r2SCAN+rVV10 predicts that the reaction Sr-O + HCl → Sr-Cl + H-O of one molecule with one Sr-O bond in vitreous SrTiO3 (at one 2.66 Å bond picked for a low transition state, with the attacked Sr bonded to 7 O, and the leaving O to 1 Ti and 3 Sr at angles of 81°, 107° and 136° to the bond, before the molecule comes) (remark: a learned potential made the glass) has a Bader charge of the attacked Sr of 1.60 e and a Bader charge of the leaving O of -1.29 e.